DFT results

We ran LAK on r²SCAN geometries on a Zn atom (bonded to 4 O; 3.74 Å from the defect) at interstitial H (charge -1; as H on metal; nearest metals Zn at 1.7 Å, Ga at 1.8 Å, In at 2.6 Å, Ga at 3.0 Å and Zn at 3.0 Å) in amorphous phase of In-Ga-Zn-O with 2:1:3 cation stoichiometry (remark: such values missed their lab check; a learned potential made the glass; usually not the lowest form at this charge) and found that its nuclear quadrupole coupling constant C_Q of ⁶⁷Zn is 21.6 MHz.
When a Zn atom (bonded to 4 O; 2.30 Å from the defect) at an O vacancy holding two H (charge +2; as one H on metal and a hydroxyl; the missing O was bonded to 2 In and 2 Zn; nearest metals In at 2.1 Å, Zn at 2.1 Å, Zn at 2.4 Å, In at 2.8 Å and Zn at 3.0 Å) in In-Zn-O in the amorphous phase (In:Zn at. ratio 1:2) is calculated with LAK on r²SCAN geometries (remark: such values missed their lab check; a learned potential made the glass), the nuclear quadrupole coupling constant C_Q of ⁶⁷Zn is -26.7 MHz.
When a Zn atom (bonded to 5 O at 2.02 to 2.13 Å) in In-Zn-O in the amorphous phase (In:Zn at. ratio 1:3) (melt-quench model no. 5, without defects) is calculated with r²SCAN (remark: such values missed their lab check; a learned potential made the glass; the sign means little, as η is near 1), the nuclear quadrupole coupling constant C_Q of ⁶⁷Zn is 5.0 MHz and the quadrupole asymmetry parameter η is 0.93.
We ran HSE06 on r²SCAN geometries on a Zn atom (bonded to 4 O; 2.54 Å from the defect) at interstitial H (charge +1; as a hydroxyl; nearest metals Ga at 2.4 Å, Zn at 2.5 Å, Ga at 2.7 Å, Zn at 2.8 Å and In at 2.9 Å) in amorphous phase of In-Ga-Zn-O with 1:1:2 cation stoichiometry (remark: such values missed their lab check; a learned potential made the glass) and found that its nuclear quadrupole coupling constant C_Q of ⁶⁷Zn is 19.7 MHz.